formula, space group, system, functional, E(ε) − E(0) [meV per atom], average in-plane stress (tensile positive) [GPa]
ordered Hf0.4Zr0.6O2, No. 139, -1% biaxial strain in the (001) plane, MACE-MPA-0 (machine-learned potential), 4.245, -6.164